Task: estimate the r²SCAN+rVV10 result for triclinic C$_{34}$H$_{28}$CoN$_{4}$O$_{10}$ (P$\bar{1}$, no. 2).
Answer: effective electron mass in the b direction 2.2 m₀

Q: What does r²SCAN+U give for rhombohedral Ba$_{3}$Mn$_{2}$RuO$_{9}$ (R3m, no. 160)?
A: The m$_{e}$* in the ab plane is 15 m₀ and the conduction-band effective mass along c is 32 m₀.

Task: estimate the r²SCAN result for orthorhombic Na$_{2}$DyWO$_{4}$(PO$_{4}$) (Ibca, no. 73).
Answer: electron effective mass along the a axis 1.8 m₀, effective electron mass in the b direction 4.9 m₀ and conduction-band effective mass along c 13 m₀

Q: What does r²SCAN give for tetragonal ordered Rb$_{0.6}$Li$_{0.4}$F (I4/mmm, no. 139)?
A: The m$_{e}$* in the ab plane is 0.52 m₀ and the conduction-band effective mass along c is 0.76 m₀.

Q: What does r²SCAN+rVV10 give for trigonal Li$_{4}$AgBr$_{5}$ (P3m1, no. 156)?
A: The m$_{e}$* in the ab plane is 0.40 m₀.

Q: What does r²SCAN+rVV10 give for triclinic C$_{7}$H$_{8}$CuIN$_{2}$O (P$\bar{1}$, no. 2)?
A: The electron mass 2° off the [101] direction is 1.3 m₀, the electron mass 10° off the [10$\bar{1}$] direction is 11 m₀ and the effective electron mass at 5° to the b* axis is 17 m₀.

Q: What does r²SCAN+rVV10 give for C16H12F5NO2 (P21)?
A: The electron effective mass along the a axis is 5.7 m₀.

Q: What does r²SCAN+U give for monoclinic Ca$_{2}$NiWO$_{6}$ (C2/m, no. 12)?
A: The effective electron mass in the b direction is 4.6 m₀, the electron effective mass along a direction 7° from the reciprocal axis c* is 5.2 m₀ and the electron effective mass at 7° from the a axis is 10 m₀.

Q: What does r²SCAN+rVV10 give for C19H24Cl2N2O9 (P1)?
A: The electron effective mass along the a axis is 2.3 m₀.

Q: What does r²SCAN give for orthorhombic zinc metavanadate (Pbcn, no. 60)?
A: The effective electron mass in the b direction is 3.8 m₀, the conduction-band effective mass along c is 3.9 m₀ and the electron effective mass along the a axis is 8.6 m₀.

Task: estimate the r²SCAN+rVV10 result for C13H14N2 (P-1).
Answer: electron mass 16° off the [10$\bar{1}$] direction 1.6 m₀, electron mass 24° off the [111] direction 4.6 m₀ and electron mass 5° off the [1$\bar{1}$0] direction 11 m₀

Q: What does r²SCAN+U give for monoclinic thallium nickelate (P2$_{1}$/c, no. 14)?
A: The electron effective mass along a direction 16° from the reciprocal axis c* is 0.44 m₀, the effective electron mass in the b direction is 0.86 m₀ and the electron effective mass at 16° from the a axis is 1.8 m₀.

Q: What does r²SCAN+rVV10 give for monoclinic C$_{18}$H$_{19}$BrO$_{2}$ (P2$_{1}$, no. 4)?
A: The electron effective mass along the a axis is 1.9 m₀ and the effective electron mass in the b direction is 8.1 m₀.

Task: estimate the r²SCAN result for orthorhombic NaAc$_{4}$AuO$_{8}$ (Cmmm, no. 65).
Answer: electron effective mass along the a axis 0.56 m₀ and conduction-band effective mass along c 0.57 m₀

Q: What does r²SCAN+rVV10 give for Na2BaNpCl8 (P2/m)?
A: The electron mass 9° off the [10$\bar{1}$] direction is 5.7 m₀ and the electron mass 11° off the [101] direction is 49 m₀.

Q: What does r²SCAN+rVV10 give for trigonal Cs$_{2}$KI$_{3}$ (P$\bar{3}$m1, no. 164)?
A: The m$_{e}$* in the ab plane is 0.36 m₀ and the conduction-band effective mass along c is 0.35 m₀.